{"compound": "Mn2Al13", "space_group": "P-1", "system": "neutral Mn vacancy", "method": "DFT (r2SCAN)", "net magnetic moment of the vacancy supercell relative to the pristine supercell [μ_B]": 2.08}
{"compound": "spinel magnesium indium sulfide", "system": "neutral sulfur vacancy", "method": "r2SCAN+rVV10", "net magnetic moment of the vacancy supercell relative to the pristine supercell [μ_B]": 0.00}
{"compound": "1T-zirconium disulfide", "system": "neutral sulfur vacancy", "method": "r2SCAN+rVV10", "net magnetic moment of the vacancy supercell relative to the pristine supercell [μ_B]": 0.00}
{"compound": "orthorhombic K₂Ag₂GeS₄", "space_group": "Fddd, No. 70", "system": "neutral silver vacancy", "method": "DFT (r2SCAN)", "net magnetic moment of the vacancy supercell relative to the pristine supercell [μ_B]": 0.89}